With LAK, we obtain for ZrNbO4 in R-3m (+2% uniaxial strain along [0001], other dimensions held) a DOS within ~0.2 eV of E_F of 1.086 states/eV per atom.